Computed values

* Bi₄Al₂Ba₃ (space group C2/c, #15), temperature: 300: r2SCAN meta-GGA lattice contribution to the c-axis thermal conductivity at room temperature from Boltzmann transport theory at the r2SCAN level 0.53 W/m-K
* HfSr₄O₆ (space group R3̄c, #167): an optimally tuned hybrid (PBE-based, with a spin-orbit correction) theoretical direct–fundamental bandgap difference (optimally tuned hybrid functional) 0.00 eV
* BiLaBr₆ (space group P6̄, #174): r2SCAN meta-GGA formation energy from the elements -1.52 eV atom⁻¹
* BiO₂F (space group P4/mmm, #123): r2SCAN meta-GGA crystal density 6.00 g/cc, energy relative to competing phases 489 meV atom⁻¹, cohesive energy E_c 3.19 eV atom⁻¹, DOS at E_F 0.22 per eV per atom
* MnBF₅ (space group C2/c, #15): r2SCAN+U magnetic moment 0.00 μB/atom
* Ir₂Al₂Sr₄SbAsO₆ (space group P4mm, #99): DFT (PBEsol) bulk modulus B 105 GPa
* Zn₅V₃Nb₂Ti₂ (space group P6̄m2, #187): DFT (PBEsol) magnetic moment 0.00 μB/atom
* Cu₄LiB₁₀C₁₀N₁₀I₅ (space group P1, #1), gap: HSE06, wavelength: 589, thickness: 500: r2SCAN+rVV10 with independent particles and HSE06's gap, at long wavelengths index of refraction n(λ → ∞) at the independent-particle level 2.51, IPA birefringence Δn(0) in the static limit 0.953
* SnGaNaO₄ (001) surface (space group Pnma, #62): r2SCAN meta-GGA ionization potential 6.96 eV
* ReW (110) surface (space group P4/nmm, #129): r2SCAN meta-GGA WF 5.00 eV
* Na₂SO₃ (101̄2) surface (space group P3̄, #147): r2SCAN+rVV10 E_surf 0.55 J m-2
* Mg₆Se₅S (space group C2/m, #12): r2SCAN meta-GGA r2SCAN-BTE phonon thermal conductivity at room temperature, maximised over all directions 5.71 W/m-K